Simulation summary

Calculations on Si–O scission by 2 HF(aq) in the Si(OH)₂F-OSiH₃ cluster representing SiO₂ (3 additional explicit water molecules, 1 M preassociated etchant, associative pathway) with ωB97M-V/SMD//B3LYP-D4 (remark: this method missed its lab check) yield a gas-phase electronic part of the Gibbs energy barrier at 25 °C of -28.5 kJ/mol, a continuum solvation part of the Gibbs energy barrier at 25 °C of 2.5 kJ/mol, a zero-point part of the Gibbs energy barrier at 25 °C of 14.4 kJ/mol, a thermal enthalpy part of the Gibbs energy barrier at 25 °C of -3.3 kJ/mol and an entropic (-TΔS) part of the Gibbs energy barrier at 25 °C of 61.8 kJ/mol.
Calculations on aqueous Si-N acid hydrolysis of Si(NHSiH₃)₂(NH₂)-NHSiH₃ (SiN cluster model) with H₃O⁺ (3 additional explicit water molecules, 1 M etchant, associative mechanism) with ωB97M-V/SMD//B3LYP-D4 (remark: this method missed its lab check; ωB97M-V's Si-N barriers are far below those from measured etch rates) yield a gas-phase electronic part of the Gibbs energy barrier at 25 °C of 42.3 kJ/mol, a continuum solvation part of the Gibbs energy barrier at 25 °C of -30.5 kJ/mol, a zero-point part of the Gibbs energy barrier at 25 °C of 6.6 kJ/mol, a thermal enthalpy part of the Gibbs energy barrier at 25 °C of -10.6 kJ/mol and an entropic (-TΔS) part of the Gibbs energy barrier at 25 °C of 25.1 kJ/mol.
With ωB97M-V/SMD//B3LYP-D4, we obtain for the aqueous cleavage of the Si-O bond of Si(CH2SiH3)(OH)2-OSiH3 (a cluster model of a low-k film or a silane's monolayer) by water (3 additional explicit water molecules, pure water, associative mechanism) (remark: this method missed its lab check) a gas-phase electronic part of the Gibbs energy barrier at 25 °C of 24.3 kJ/mol, a continuum solvation part of the Gibbs energy barrier at 25 °C of 10.0 kJ/mol, a zero-point part of the Gibbs energy barrier at 25 °C of 15.0 kJ/mol, a thermal enthalpy part of the Gibbs energy barrier at 25 °C of -6.2 kJ/mol and an entropic (-TΔS) part of the Gibbs energy barrier at 25 °C of 59.1 kJ/mol.
With ωB97M-V/SMD//B3LYP-D4, we obtain for the aqueous cleavage of the Si-Si bond of Si(SiH3)(PH2)(OH)-SiH3 (a cluster model of silicon with phosphorus) by HF2⁻ (3 further explicit waters, etchant at 1 mol/L, associative path) (remark: this method missed its lab check) a gas-phase electronic part of the Gibbs energy barrier at 25 °C of -74.7 kJ/mol, a continuum solvation part of the Gibbs energy barrier at 25 °C of 87.8 kJ/mol, a zero-point part of the Gibbs energy barrier at 25 °C of 5.8 kJ/mol, a thermal enthalpy part of the Gibbs energy barrier at 25 °C of 0.1 kJ/mol and an entropic (-TΔS) part of the Gibbs energy barrier at 25 °C of 53.2 kJ/mol.
Calculations on the cleavage of the Sc–O bond by aqueous F⁻ in the ScF₂(H₂O)-OSc(OH)₂(H₂O) cluster model of Sc₂O₃ (plus 3 explicit H2O, etchant conc. 1 M, route beginning with attachment of the incoming group to the metal) with ωB97M-V/SMD//B3LYP-D4 (remark: this method missed its lab check; the metal has fewer neighbors than in many solids, so may react far more easily than its film; the metal may hold too few waters; ωB97M-V's barriers on metals are below measured ones; forms with a further bridge, which can be much lower, were left out) yield a gas-phase electronic part of the Gibbs energy barrier at 25 °C of 53.6 kJ/mol, a continuum solvation part of the Gibbs energy barrier at 25 °C of 2.4 kJ/mol, a zero-point part of the Gibbs energy barrier at 25 °C of -2.3 kJ/mol, a thermal enthalpy part of the Gibbs energy barrier at 25 °C of -1.9 kJ/mol and an entropic (-TΔS) part of the Gibbs energy barrier at 25 °C of 3.0 kJ/mol.
Calculations on breaking of the Ge–O bond in the GeO₂ model compound Ge(OH)₃-OGe(OH)₃ by the HO₂⁻ ion (its O–O bond remaining unbroken) under aqueous conditions (3 additional explicit water molecules, 1 M etchant, associative mechanism) with ωB97M-V/SMD//B3LYP-D4 (remark: this method missed its lab check) yield a gas-phase electronic part of the Gibbs energy barrier at 25 °C of 33.6 kJ/mol, a continuum solvation part of the Gibbs energy barrier at 25 °C of 10.4 kJ/mol, a zero-point part of the Gibbs energy barrier at 25 °C of -0.9 kJ/mol, a thermal enthalpy part of the Gibbs energy barrier at 25 °C of -3.5 kJ/mol and an entropic (-TΔS) part of the Gibbs energy barrier at 25 °C of 6.5 kJ/mol.
With ωB97M-V/SMD//B3LYP-D4, we obtain for the aqueous cleavage of the Si-C bond of Si(OH)3-C≡CH (a cluster model of a low-k film, as made or after a plasma) by OH⁻ (3 additional explicit water molecules, 1 M etchant, associative mechanism) (remark: this method missed its lab check) a gas-phase electronic part of the Gibbs energy barrier at 25 °C of 46.8 kJ/mol, a continuum solvation part of the Gibbs energy barrier at 25 °C of 1.7 kJ/mol, a zero-point part of the Gibbs energy barrier at 25 °C of -1.0 kJ/mol, a thermal enthalpy part of the Gibbs energy barrier at 25 °C of -3.1 kJ/mol and an entropic (-TΔS) part of the Gibbs energy barrier at 25 °C of 10.6 kJ/mol.
Calculations on the aqueous cleavage of the P-O bond of [PH(O)2-OCH2CH3]⁻ by acid hydrolysis with H3O⁺ (adduct-free direct pathway, 1 M etchant, 3 added explicit waters) with ωB97M-V/SMD//B3LYP-D4 (remark: this method missed its lab check) yield a gas-phase electronic part of the Gibbs energy barrier at 25 °C of -423.9 kJ/mol, a continuum solvation part of the Gibbs energy barrier at 25 °C of 458.9 kJ/mol, a zero-point part of the Gibbs energy barrier at 25 °C of 12.5 kJ/mol, a thermal enthalpy part of the Gibbs energy barrier at 25 °C of -2.9 kJ/mol and an entropic (-TΔS) part of the Gibbs energy barrier at 25 °C of 58.5 kJ/mol.
Calculations on the aqueous cleavage of the B-O bond of [B(OH)F2-OSiH3]⁻ (a cluster model of borosilicate glass) by HF2⁻ (3 further explicit waters, etchant at 1 mol/L, dissociative path) with ωB97M-V/SMD//B3LYP-D4 (remark: this method missed its lab check; continuum solvation is poor at so high a charge; rough, as its top isn't a saddle) yield a gas-phase electronic part of the Gibbs energy barrier at 25 °C of 257.5 kJ/mol, a continuum solvation part of the Gibbs energy barrier at 25 °C of -215.5 kJ/mol, a zero-point part of the Gibbs energy barrier at 25 °C of 2.6 kJ/mol, a thermal enthalpy part of the Gibbs energy barrier at 25 °C of 5.6 kJ/mol and an entropic (-TΔS) part of the Gibbs energy barrier at 25 °C of 36.2 kJ/mol.
With ωB97M-V/SMD//B3LYP-D4, we obtain for H₂F₃⁻-mediated Si–N bond breaking in the Si(OH)₃-NH₂ cluster model of silicon nitride in water (3 additional explicit water molecules, 1 M etchant, associative mechanism) (remark: this method missed its lab check; ωB97M-V's Si-N barriers are far below those from measured etch rates) a gas-phase electronic part of the Gibbs energy barrier at 25 °C of 114.9 kJ/mol, a continuum solvation part of the Gibbs energy barrier at 25 °C of -93.2 kJ/mol, a zero-point part of the Gibbs energy barrier at 25 °C of -0.4 kJ/mol, a thermal enthalpy part of the Gibbs energy barrier at 25 °C of -0.8 kJ/mol and an entropic (-TΔS) part of the Gibbs energy barrier at 25 °C of -0.1 kJ/mol.
With ωB97M-V/SMD//B3LYP-D4, we obtain for Zr–N bond scission in Zr(OH)₃-NHZr(OH)₃ (oxidized Zr nitride surface cluster) by aqueous HF in the presence of H₃O⁺ (1 M pre-complexed etchant, +3 explicit H2O, new metal-ligand bond forms first) (remark: this method missed its lab check; rough, as its top isn't a saddle; the metal has fewer neighbors than in many solids, so may react far more easily than its film; the metal may hold too few waters; ωB97M-V's barriers on metals are below measured ones; forms with a further bridge, which can be much lower, were left out) a gas-phase electronic part of the Gibbs energy barrier at 25 °C of 53.4 kJ/mol, a continuum solvation part of the Gibbs energy barrier at 25 °C of 15.9 kJ/mol, a zero-point part of the Gibbs energy barrier at 25 °C of -9.6 kJ/mol, a thermal enthalpy part of the Gibbs energy barrier at 25 °C of 0.4 kJ/mol and an entropic (-TΔS) part of the Gibbs energy barrier at 25 °C of -2.0 kJ/mol.
Calculations on the aqueous cleavage of the Al-Sb bond of Al(OH)2(H2O)-SbH2 (a cluster model of AlSb) by HF (3 further explicit waters, etchant at 1 mol/L, a path on which the metal first binds the new group) with ωB97M-V/SMD//B3LYP-D4 (remark: this method missed its lab check; the metal has fewer neighbors than in many solids, so may react far more easily than its film; the metal may hold too few waters; ωB97M-V's barriers on metals are below measured ones) yield a gas-phase electronic part of the Gibbs energy barrier at 25 °C of 68.0 kJ/mol, a continuum solvation part of the Gibbs energy barrier at 25 °C of -40.0 kJ/mol, a zero-point part of the Gibbs energy barrier at 25 °C of 2.1 kJ/mol, a thermal enthalpy part of the Gibbs energy barrier at 25 °C of -0.1 kJ/mol and an entropic (-TΔS) part of the Gibbs energy barrier at 25 °C of 1.7 kJ/mol.
Calculations on the aqueous cleavage of the Si-O bond of Si(OH)3-OAs(OH)2 (a cluster model of arsenic-doped oxide) by HF with H3O⁺ (3 additional explicit water molecules, 1 M preassociated etchant, associative pathway) with ωB97M-V/SMD//B3LYP-D4 (remark: this method missed its lab check) yield a gas-phase electronic part of the Gibbs energy barrier at 25 °C of -74.6 kJ/mol, a continuum solvation part of the Gibbs energy barrier at 25 °C of 63.0 kJ/mol, a zero-point part of the Gibbs energy barrier at 25 °C of 7.6 kJ/mol, a thermal enthalpy part of the Gibbs energy barrier at 25 °C of 0.9 kJ/mol and an entropic (-TΔS) part of the Gibbs energy barrier at 25 °C of 53.8 kJ/mol.
Calculations on the aqueous cleavage of the Si-O bond of SiH(OH)2-OSiH3 (a cluster model of hydrogen silsesquioxane) by water (helped by H3PO4) (3 additional explicit water molecules, 1 M etchant, associative mechanism) with ωB97M-V/SMD//B3LYP-D4 (remark: this method missed its lab check) yield a gas-phase electronic part of the Gibbs energy barrier at 25 °C of -14.7 kJ/mol, a continuum solvation part of the Gibbs energy barrier at 25 °C of 26.9 kJ/mol, a zero-point part of the Gibbs energy barrier at 25 °C of 10.4 kJ/mol, a thermal enthalpy part of the Gibbs energy barrier at 25 °C of -5.1 kJ/mol and an entropic (-TΔS) part of the Gibbs energy barrier at 25 °C of 65.7 kJ/mol.
With ωB97M-V/SMD//B3LYP-D4, we obtain for the Si-O bond-breaking step in wet etching of low-k SiCOH (modeled by the Si(CH₃)₂(OH)-OH cluster) by HF in water (3 additional explicit water molecules, 1 M etchant, associative mechanism) (remark: this method missed its lab check) a gas-phase electronic part of the Gibbs energy barrier at 25 °C of 65.1 kJ/mol, a continuum solvation part of the Gibbs energy barrier at 25 °C of -31.4 kJ/mol, a zero-point part of the Gibbs energy barrier at 25 °C of 2.6 kJ/mol, a thermal enthalpy part of the Gibbs energy barrier at 25 °C of -1.8 kJ/mol and an entropic (-TΔS) part of the Gibbs energy barrier at 25 °C of 52.5 kJ/mol.
With ωB97M-V/SMD//B3LYP-D4, we obtain for aqueous Si-O bond rupture in the Si(OSiH₃)₂(NH₂)-OSiH₃ cluster model of Si oxynitride with F⁻ as the etching species (3 additional explicit water molecules, 1 M etchant, associative mechanism) (remark: this method missed its lab check) a gas-phase electronic part of the Gibbs energy barrier at 25 °C of -85.3 kJ/mol, a continuum solvation part of the Gibbs energy barrier at 25 °C of 78.7 kJ/mol, a zero-point part of the Gibbs energy barrier at 25 °C of 13.1 kJ/mol, a thermal enthalpy part of the Gibbs energy barrier at 25 °C of -5.5 kJ/mol and an entropic (-TΔS) part of the Gibbs energy barrier at 25 °C of 70.8 kJ/mol.